Simulation summary

r2SCAN+rVV10 predicts that NaCl-type MgO with 4 Y on Mg sites and 2 vacant Mg sites in 16 formula units (lowest arrangement found, stress-free, space group C2, pseudocubic axes a ≤ b ≤ c) (remark: not checked against measurements; includes local shifts around the defects) has a site-averaged Mg polar displacement δ_a of 0.000 Å, a mean polar off-centring of magnesium along the b axis of 0.005 Å, an average Mg polar off-centering along c of 0.005 Å and an ionic polarisation (point-charge model, formal valences) of 0.2 μC cm⁻².